DFT results

Q: What does r2SCAN+rVV10 give for a ferroelectric o-phase (Pca21) Hf0.5Zr0.5O2 (001) layer between two grounded Mo (110) contacts (8 cation planes thick, ordered alloy, bcc Mo strained to fit the film, abrupt single-domain model, polarization counted from cubic fluorite, with Hf in place of all the outermost cations at its top interface, polarized toward the top interface, planes counted from the interface that the polarization points away from) (remark: not checked against measurements)?
A: The out-of-plane polar cation–anion displacement δz in cation plane 2 is 0.27 Å, the out-of-plane polar cation–anion displacement δz in cation plane 3 is 0.29 Å, the out-of-plane polar cation–anion displacement δz in cation plane 4 is 0.29 Å, the out-of-plane polar cation–anion displacement δz in cation plane 5 is 0.29 Å, the out-of-plane polar cation–anion displacement δz in cation plane 6 is 0.29 Å and the out-of-plane polar cation–anion displacement δz in cation plane 7 is 0.29 Å.